First-principles data

Formula & Symmetry & Method & Optical reflectivity R at 450 nm [%] & Optical reflectivity R at 550 nm [%] & Optical reflectivity R at 633 nm [%] & Optical reflectivity R at 650 nm [%] \\
\hline
LiCu6Al & P-6m2 & r2SCAN & 62 & 74 & 82 & 83 \\
La4PNSe2 & P2/m & r2SCAN+rVV10 & 26 & 19 & 10 & 9 \\
CaIrIn & P-62m & r2SCAN & 60 & 62 & 59 & 59 \\
Ca2LaAu2 & Pmmn & r2SCAN & 51 & 69 & 66 & 65 \\
TlInBi & P-6m2 & r2SCAN+rVV10 & 75 & 64 & 64 & 65 \\
Th$_3$Ni$_4$Si$_4$ & Immm & r2SCAN & 47 & 48 & 47 & 47 \\
Ru2TeSe3 & Pm & r2SCAN+rVV10 & 45 & 44 & 46 & 46 \\
Cr$_5$Fe & Cmmm & r2SCAN & 55 & 57 & 57 & 57 \\
SrPdCuGa & R3m & r2SCAN & 47 & 55 & 69 & 70 \\
La$_2$Pd$_6$Al & R$\bar{3}$m & r2SCAN & 52 & 52 & 46 & 46 \\
Cu$_4$Zn$_8$In & I4/mmm & r2SCAN & 80 & 79 & 81 & 81 \\
CaLaRhCu & Amm2 & r2SCAN & 45 & 53 & 58 & 57 \\